Calculated properties

SrFeN2 (P21/c)
functional: PET-OMat-S (machine-learned potential)
shear modulus (VRH average): 28.65 GPa
Young's modulus E in the Hill approximation: 77.62 GPa
Poisson's ratio (Voigt–Reuss–Hill average): 0.354
longitudinal wave velocity of the polycrystalline aggregate: 5.088 km/s
shear sound speed (polycrystalline): 2.416 km/s
elastic-constant Debye temperature TD: 331.8 K

PtSn₃Sr (Fmm2, orthorhombic)
functional: BEEF-vdW
density of states within about 0.4 eV of the Fermi energy: 0.364 states/eV per atom

NiPtRhW (100) surface (I-4m2, tetragonal), film thickness 3.8 Å
functional: hybrid DFT (HSE06)
WF: 5.2 eV

NbS₇SeSn₃ (P3m1, trigonal), As_Se center, 1-in-4 replacement
functional: DFT (r2SCAN)
density of states within about 0.4 eV of the Fermi energy: 0.179 states/eV per atom